Simulation summary

We ran PET-OMAD-S (machine-learned potential) on trigonal As1 Cu1 Mg1 P1 Y1 (space group P3m1, #156) (2/2 superlattice) and found that its formation energy is -0.89 eV per atom.
We ran LDA on tetragonal cobalt platinum palladium silicide (Co2PtPdSi2) (space group P-4m2, #115) (remark: doubtful: it includes the strain energy of another functional's geometry) and found that its formation energy is -0.50 eV per atom.
When orthorhombic intermetallic CoPt2Al2 (space group Imm2, #44) is calculated with PBEsol, the formation energy is -0.51 eV per atom.
When monoclinic calcium platinum rhodium silicide (Ca2PtRhSi2) (space group P21/m, #11) (2/2 superlattice) is calculated with optB88-vdW (remark: doubtful: it includes the strain energy of another functional's geometry), the formation energy is -0.82 eV per atom.
When Zr2Sn2S4Se3Te (space group P3m1) (4 + 4 superlattice) is calculated with r2SCAN+D3(BJ), the formation energy is -1.04 eV per atom.
When cubic intermetallic Pd2In3Ga (space group Pn-3m, #224) is calculated with PBEsol, the formation energy is -0.39 eV per atom.
When monoclinic intermetallic Sr2Ca2NiCo3 (space group Pm, #6) (2/2 superlattice) is calculated with r2SCAN (remark: doubtful: it includes the strain energy of another functional's geometry), the formation energy is 0.23 eV per atom.
When YLu (space group P-6m2) (3 + 3 superlattice) is calculated with HSE06, the formation energy is 0.00 eV per atom.